Calculations on WMoAl₁₀ (P312) with HSE yield a near-Fermi-level density of states (DOS, window half-width ≈ 0.4 eV) of 0.140 states/eV per atom.